DFT results

Compound & Case & Theory & Remark & Bond dissociation energy at 0 K [eV] \\
\hline
gas-phase dissociation InMe2(SH) → InMe(SH) + CH3 & - & CCSD(T)//ωB97X-D3(BJ) & not checked against measurements & 2.69 \\
gas-phase dissociation Cu(acac)(CO) → Cu(acac) + CO & acac: acetylacetonato & PBE0-D3(BJ)//ωB97X-D3(BJ) & not checked against measurements & 1.64 \\
gas-phase dissociation GaH2Me → GaHMe + H & - & B2GP-PLYP-D3(BJ)//ωB97X-D3(BJ) & not checked against measurements & 3.36 \\
the gas-phase dissociation LaF3 → LaF2 + F & - & r²SCAN-D4//ωB97X-D3(BJ) & not checked against measurements & 6.62 \\
the gas-phase dissociation HfCl3(NH2) → HfCl2(NH2) + Cl & - & CCSD(T)//ωB97X-D3(BJ) & not checked against measurements & 5.24 \\
dissociation of gaseous HfF(NH2) into HfF and NH2 & - & ωB97M-V//ωB97X-D3(BJ) & not checked against measurements; the spin-orbit correction may lower a closed shell slightly too much & 4.38 \\
gas-phase dissociation SnCl4(OMe2) → SnCl4 + Me2O & - & PBE0-D3(BJ)//ωB97X-D3(BJ) & not checked against measurements & 0.34 \\
dissociation of gaseous CoI(CO)3 into CoI(CO)2 and CO & - & B2GP-PLYP-D3(BJ)//ωB97X-D3(BJ) & not checked against measurements; a ground state's spin is unsure & 1.11 \\
the gas-phase dissociation CF3CF=CHF → CF3CFCF + H & parent molecule: (Z)-1,2,3,3,3-pentafluoropropene & PBE0-D3(BJ)//ωB97X-D3(BJ) & not checked against measurements & 4.79 \\
the gas-phase dissociation Co(SiH3)(CO) → Co(CO) + SiH3 & - & r²SCAN-D4//ωB97X-D3(BJ) & not checked against measurements & 2.53 \\
dissociation of gaseous Ni(CO)2(NH3) into Ni(CO)(NH3) and CO & - & ωB97M-V//ωB97X-D3(BJ) & not checked against measurements & 0.99 \\
dissociation of gaseous (CF3CO)2O into CF3C(O)OCO and CF3 & parent molecule: trifluoroacetic anhydride & PBE0-D3(BJ)//ωB97X-D3(BJ) & not checked against measurements & 3.61 \\
gas-phase dissociation HfCl2(OMe)2 → HfCl(OMe)2 + Cl & - & ωB97M-V//ωB97X-D3(BJ) & not checked against measurements & 5.36 \\
gas-phase dissociation HfCl3(SMe) → HfCl2(SMe) + Cl & - & CCSD(T)//ωB97X-D3(BJ) & not checked against measurements & 5.29 \\
gas-phase dissociation ZrCpCl3 → ZrCpCl2 + Cl & - & B2GP-PLYP-D3(BJ)//ωB97X-D3(BJ) & not checked against measurements & 4.79 \\
gas-phase dissociation Mo(O)Me → MoO + CH3 & - & r²SCAN-D4//ωB97X-D3(BJ) & not checked against measurements & 2.70 \\
gas-phase dissociation AlH(NEt2) → AlH + NEt2 & - & B2GP-PLYP-D3(BJ)//ωB97X-D3(BJ) & not checked against measurements & 2.50 \\
gas-phase GaF2Cl fragmenting into GaFCl and atomic fluorine & - & B2GP-PLYP-D3(BJ)//ωB97X-D3(BJ) & not checked against measurements & 5.16 \\
the gas-phase dissociation 4-CF3C6H4NH2 → C6H6N (SMILES Nc1cc[c]cc1) + CF3 & parent molecule: 4-(trifluoromethyl)aniline & B2GP-PLYP-D3(BJ)//ωB97X-D3(BJ) & not checked against measurements & 4.82 \\
reaction CaO(g) → Ca(g) + O(g) & - & ωB97M-V//ωB97X-D3(BJ) & not checked against measurements & 3.87 \\
gas-phase dissociation nBuOH → nPr + CH2OH & parent molecule: 1-butanol & CCSD(T)//ωB97X-D3(BJ) & not checked against measurements & 3.65 \\
gas-phase CFI2 fragmenting into CI2 and atomic fluorine & - & CCSD(T)//ωB97X-D3(BJ) & not checked against measurements & 4.17 \\
the gas-phase dissociation Zn(SiCl3)Cl → Zn(SiCl3) + Cl & - & ωB97M-V//ωB97X-D3(BJ) & not checked against measurements & 4.50 \\
dissociation of gaseous Co(CO)3(NO) into Co(CO)2(NO) and CO & - & PBE0-D3(BJ)//ωB97X-D3(BJ) & not checked against measurements & 1.45 \\